## Ge3STe2 in Cm
PET-OMat-S (machine-learned potential) results
G$_{VRH}$: 16.93 GPa
Hill-averaged Young's modulus: 42.46 GPa
ν (Hill average): 0.254
aggregate compressional wave velocity V$_P$: 3.099 km/s
transverse wave speed c$_T$ in a polycrystalline solid: 1.780 km/s
Debye temperature derived from elastic moduli: 198.3 K

## SrTa2O6 in P-31m, -1.2% biaxial strain in the (10-10) plane
HSE06+BSE results
E$_b$ (lowest direct exciton): 1.103 eV
first bright exciton energy E$_X$: 4.964 eV
refractive index at λ = 589 nm from the Bethe–Salpeter equation: 2.100

## SnC2N2Se2 in P-1
rev-vdW-DF2 results
formation energy from the elements: 0.24 eV/atom

## RuSb4 in C2221
HSE06 hybrid DFT results
calculated minimum direct energy gap: 0.856 eV